Calculated properties

The initial uptake of MoOCl4 with no inhibitor on TiN(111), with a full layer of F in the places of the next N versus amorphous SiO2 with 4.1 OH per nm² (precursor pressure of 10 Pa) was studied in transition-state theory on optB88-vdW//r2SCAN+rVV10 (no better than guessing on published processes) (remark: r2SCAN+rVV10 missed its lab check on sticking probabilities; first steps on ideal surfaces, not a film's selectivity; one patch of a glass that a learned potential made; the limits are for a further step that takes 1 s or no time; the slab has a lower form; this approach missed its lab check on selectivity), where its lower limit of log10 of the uptake rate on F-covered TiN over that on SiO2 (550 °C) equals -2.1 and its upper limit of log10 of the uptake rate on F-covered TiN over that on SiO2 (550 °C) equals 0.0.